Within transition-state theory on HSE06-D3(BJ)//r²SCAN+rVV10, H2O adsorbed on a full inhibitor layer of acetic acid (bound by AcOH + OH* → C2H3O2* + H2O; 0.7 per nm²) on methyl-terminated amorphous SiO2 with residual OH (2.8 Si-CH3 and 1.4 OH per nm²), a model of SiOCH (cell footprint 1.45 nm², gas pressure set to 10 Pa) (remark: r2SCAN+rVV10 missed its lab check on layers' densities and losses; one patch of a glass that a learned potential made; the slab may have a lower form) is found to have a log10 of the equilibrium fractional coverage by the intact molecule, ignoring reactions (250 °C) of -6.7.